Calculated properties

* C2H8N2 [P21/c], at 2 GPa: HSE06+D3 lattice constant a 4.776 Å, lattice constant b 4.889 Å, lattice constant c 6.842 Å, density 1.324 g/cm³, mean distance to the nearest neighbour 1.055 Å
* Y8C2BiPb3 [Amm2, orthorhombic], +1.6% (001) biaxial strain, out-of-plane dimension fixed: r²SCAN density of states within about 0.4 eV of the Fermi level 0.430 states/eV per atom, energy relative to the unstrained cell 7.078 meV/atom, mean in-plane stress, positive in tension 2.552 GPa
* UCuSb [P63/mmc]: PBEsol+SOC magnetic moment 0.7 μB/atom
* Y4SnPTe2 [Cmmm, orthorhombic], P2/m chemical order, 62% hetero-pairs: r²SCAN+SOC (remark: doubtful: it includes the strain energy of another functional's geometry) energy relative to the P2/m order with 46% unlike pairs 59.69 meV/atom
* Sc8AsP3Se4 [R-3m]: MS0 density of states within about 0.4 eV of the Fermi level 0.371 states/eV per atom
* TiMn2Ga [Fm-3m, cubic]: r²SCAN+SOC (remark: doubtful) magnetic moment 1.2 μB/atom
* GaAl5As4Sb2 [P3m1], +1.8% shear strain between [0001] and [1-100]: r²SCAN calculated band gap 0.2 eV
* Ta12RhAuSb2 [Pmm2, orthorhombic], biaxial ε∥ = -0.8%, (001) plane: r²SCAN density of states within about 0.4 eV of the Fermi level 0.754 states/eV per atom, energy relative to the unstrained cell 3.268 meV/atom, mean in-plane stress, positive in tension -3.735 GPa
* CaAu4In2 [I4/mmm, tetragonal]: r²SCAN+D3(BJ) density of states within about 0.2 eV of the Fermi level 0.269 states/eV per atom
* BaCo6As2 [P4/mmm, tetragonal]: BLYP magnetic moment 1.1 μB/atom
* CuAgBiF8 [Cm, monoclinic], -1.5% uniaxial deformation along [100]: HSE06 magnetic moment 0.1 μB/atom
* Pd4NiAuSn2 [Pmmm, orthorhombic]: r²SCAN density of states within about 0.2 eV of the Fermi level 0.460 states/eV per atom
* MgSn2PbTe4 [P2/m, monoclinic]: PBE0 volume 31 Å³/atom
* Rb2K2AuBr2Cl [P2/m]: revPBE0 calculated smallest direct gap 4.577 eV
* ordered Ga0.5Al0.5As [P-4m2, tetragonal], [100]–[001] shear strain: +1.8%: GW (G0W0 from PBE) calculated smallest direct gap 1.738 eV
* RbInBiH [P3m1, trigonal]: r²SCAN+rVV10 volume 30 Å³/atom